Computed values

Si-I, complex of substitutional Sn and C at an interstitial site (Sn_Si–C_i), charge -1, spin 1/2, about Cs symmetry, nucleus: Si with 4 Si at 2.33 to 2.36 Å, 3.72 Å from the atom with the most spin, mean of 2 alike | HSE (remark: probably depends on the cell's size; the isotropic part lacks core polarization) | Si-29 contact hyperfine constant -21.8 MHz | anisotropic ²⁹Si hyperfine constant b (A∥ = a + 2b) -2.62 MHz